formula  symmetry  functional  magnetic moment per atom [μB per atom]
AgBi3  Im-3m  r2SCAN+rVV10  0.00
BaTh2P2Se2  #82  r2SCAN+rVV10  0.00